Computed values

CoGaMn (space group P4/mmm), double counting: fixed, bands: r2scan, kelvin: 600 by r²SCAN+DMFT at 600 K with a fixed double counting → resistivity's change with a tenth of the assumed scattering rate 3 %, paramagnet's power factor at 600 K by DMFT 0.0 μW/(cm K²), electrons' thermal conductivity at 600 K by DMFT 7.33 W/(m K)
FeNi$_{7}$ (space group Fm$\bar{3}$m), j: 0.2, double counting: fixed, bands: r2scan, kelvin: 600 by r²SCAN+DMFT at 600 K with J = 0.2 eV and a fixed double counting → resistivity's change with a tenth of the assumed scattering rate 51 %
Al$_{2}$Fe$_{3}$V (space group P$\bar{3}$m1), double counting: fixed, bands: r2scan, kelvin: 600 by r²SCAN+DMFT at 600 K with a fixed double counting → resistivity's change with a tenth of the assumed scattering rate 74 %
Fe$_{2}$Ge$_{3}$Mn (space group Cmmm) by r²SCAN+DMFT at 600 K with a fixed double counting → resistivity's change with a tenth of the assumed scattering rate 14 %, paramagnet's power factor at 600 K by DMFT 0.1 μW/(cm K²), paramagnet's electronic thermal conductivity at 600 K by DMFT 11.6 W/(m K)
Co$_{8}$GaHf$_{3}$ (space group R3m) by r²SCAN+DMFT at 600 K with a fixed double counting → resistivity's change with a tenth of the assumed scattering rate 70 %
Co$_{5}$Sc$_{6}$ (space group Immm) by r²SCAN+DMFT at 600 K with a fixed double counting → resistivity's change with a tenth of the assumed scattering rate 87 %
Zr3TaCo8 (space group R3m) by r²SCAN+DMFT at 600 K with a fixed double counting → resistivity's change with a tenth of the assumed scattering rate 78 %
Co$_{3}$Fe$_{2}$Ge (space group P$\bar{3}$m1), double counting: fixed, bands: r2scan, kelvin: 600 by r²SCAN+DMFT at 600 K with a fixed double counting → resistivity's change with a tenth of the assumed scattering rate 7 %, paramagnet's power factor at 600 K by DMFT 3.4 μW/(cm K²), paramagnet's electronic thermal conductivity at 600 K by DMFT 9.6 W/(m K)
Al$_{2}$B$_{6}$Fe$_{21}$ (space group Fm$\bar{3}$m) by r²SCAN+DMFT at 600 K with a fixed double counting → resistivity's change with a tenth of the assumed scattering rate 7 %, paramagnet's power factor at 600 K by DMFT 0.0 μW/(cm K²), paramagnet's electronic thermal conductivity at 600 K by DMFT 15.7 W/(m K)
Hf$_{2}$Mn$_{3}$Re (space group P6$_{3}$/mmc) by r²SCAN+DMFT at 600 K with a fixed double counting → resistivity's change with a tenth of the assumed scattering rate 41 %, paramagnet's power factor at 600 K by DMFT 0.0 μW/(cm K²), paramagnet's electronic thermal conductivity at 600 K by DMFT 15.7 W/(m K)
antiperovskite Mn3CuN (space group Pm-3m), double counting: fixed, bands: r2scan, kelvin: 600 by r²SCAN+DMFT at 600 K with no U on the anions and a fixed double counting → resistivity's change with a tenth of the assumed scattering rate 1 %, paramagnet's power factor at 600 K by DMFT 0.0 μW/(cm K²), paramagnet's electronic thermal conductivity at 600 K by DMFT 6.73 W/(m K)
DyV2Fe10 (space group Immm) by r²SCAN+DMFT at 600 K with a fixed double counting → resistivity's change with a tenth of the assumed scattering rate 7 %, paramagnet's electronic thermal conductivity at 600 K by DMFT 15.1 W/(m K)